Calculated properties

crystal, space group, case, functional, result
Y2Sc2InN5, I4/mmm, "(110) surface, 9.5 Å film", LDA, E_vac − E_VBM 3.8 eV
monoclinic Ni3PdSi4, No. 6, -, PBEsol, formation energy from the elements -0.6 eV/atom